Simulation summary

## rhombohedral ScAlCr2O6 in R3
r²SCAN+U results
mean on site force constant (Sc): 278 N/m
mean on site force constant (Al): 277 N/m
mean on site force constant (Cr): 368 N/m
mean on site force constant (O): 243 N/m